DFT results

A H–O defect pair (H$_{\mathrm{i}}$–O$_{\mathrm{i}}$) in diamond cubic silicon (Cs geometry, charge q = -1) was studied in r2SCAN meta-GGA, where its d(H–Si) at the defect (64-atom host supercell, 1 k-point) equals 1.629 Å, its minimum O-Si bond distance at the defect in the 64-site cell with one k-point equals 1.603 Å and its net μ$_{spin}$ equals 0 μ_B.